Simulation summary

According to r2SCAN meta-GGA, TbMoO4Cl (No. 12) (absolute temperature 300 K) has a 100 × F_cubic/F_harmonic at classical thermal displacements of 14, a four-phonon share of heat-carrying phonon scattering in per cent of 21 and a wave-like tunneling share of κ_L in percent of 16.
According to r2SCAN meta-GGA, FeCo (Fd-3m) (at 300 K) has a 100 × F_cubic/F_harmonic at classical thermal displacements of 12, a four-phonon share of heat-carrying phonon scattering in per cent of 21 and a wave-like tunneling share of κ_L in percent of 1.
According to r2SCAN+U, Li2MnSiO4 (No. 31) (absolute temperature 300 K) has a 100 × F_cubic/F_harmonic at classical thermal displacements of 16, a four-phonon share of heat-carrying phonon scattering in per cent of 5 and a wave-like tunneling share of κ_L in percent of 3.
According to r2SCAN+rVV10, chalcopyrite AgInTe2 (absolute temperature 300 K) has a 100 × F_cubic/F_harmonic at classical thermal displacements of 24, a four-phonon share of heat-carrying phonon scattering in per cent of 35 and a wave-like tunneling share of κ_L in percent of 6.
According to r2SCAN meta-GGA, Cu8O7 (No. 8) (absolute temperature 600 K) has a 100 × F_cubic/F_harmonic at classical thermal displacements of 29, a four-phonon share of heat-carrying phonon scattering in per cent of 23 and a wave-like tunneling share of κ_L in percent of 13.
According to r2SCAN meta-GGA, CuInF6 (R-3) (at 300 K) has a 100 × F_cubic/F_harmonic at classical thermal displacements of 20, a four-phonon share of heat-carrying phonon scattering in per cent of 9 and a wave-like tunneling share of κ_L in percent of 4.
At the r2SCAN+U level, ZnNiAl4O8 (No. 160) (absolute temperature 300 K) shows a 100 × F_cubic/F_harmonic at classical thermal displacements of 14, a four-phonon share of heat-carrying phonon scattering in per cent of 5 and a wave-like tunneling share of κ_L in percent of 14.
According to r2SCAN+rVV10, Bi2WO4(TeO3)2 (No. 15) (absolute temperature 300 K) has a 100 × F_cubic/F_harmonic at classical thermal displacements of 15, a four-phonon share of heat-carrying phonon scattering in per cent of 9 and a wave-like tunneling share of κ_L in percent of 20.
At the r2SCAN meta-GGA level, TbMoO4F (P21/c) (at 300 K) shows a 100 × F_cubic/F_harmonic at classical thermal displacements of 14, a four-phonon share of heat-carrying phonon scattering in per cent of 18 and a wave-like tunneling share of κ_L in percent of 14.
At the r2SCAN meta-GGA level, Li7NbO6 (R3) (at 300 K) shows a 100 × F_cubic/F_harmonic at classical thermal displacements of 18, a four-phonon share of heat-carrying phonon scattering in per cent of 8 and a wave-like tunneling share of κ_L in percent of 21.
According to r2SCAN+U, CaCr2O4 (Pmmn) (at 600 K) has a 100 × F_cubic/F_harmonic at classical thermal displacements of 20, a four-phonon share of heat-carrying phonon scattering in per cent of 8 and a wave-like tunneling share of κ_L in percent of 7.
At the r2SCAN meta-GGA level, Cs2CaH4 (No. 139) (absolute temperature 300 K) shows a 100 × F_cubic/F_harmonic at classical thermal displacements of 24, a four-phonon share of heat-carrying phonon scattering in per cent of 12 and a wave-like tunneling share of κ_L in percent of 5.